DFT results

Formula & Case & Theory & Remark & Top optical phonon [cm-1] \\
\hline
rock-salt titanium carbide & uniaxially strained by -0.75% along [001] & hybrid DFT (HSE06) & without LO-TO splitting & 551 \\
HT-PtTiGe & - & DFT (PBEsol) & without LO-TO splitting & 305 \\